Computed values

compound & case & functional & remark & result \\
\hline
electron-attachment-induced cleavage of vapor-phase RuO₂(OH)₂ into neutral RuO(OH)₂ and the atomic oxygen anion & - & PBE0-D3(BJ)//ωB97X-D3(BJ) & not checked against measurements; a ground state's spin is unsure & thermochemical threshold energy at 0 K 2.58 eV \\
non-crystalline Al₂O₃ carrying 7.2 OH per nm² of surface & surface O atom (bonded to 3 Al; 3.3 Å below the adsorbate-free surface's top heavy atom) beside reacted Ta(NMe2)5 (turned into C10H31N5Ta (with H from the slab, on O)), adsorbate coverage of 0.45 per nm² & r2SCAN on r2SCAN+rVV10 geometries & one small patch, and a learned potential made the glass; the surface is metastable, as it has a lower form; other products may be lower & Bader charge of O (ground state) -1.66 e; Bader charge of O (with the core hole, counting its charge) -0.94 e \\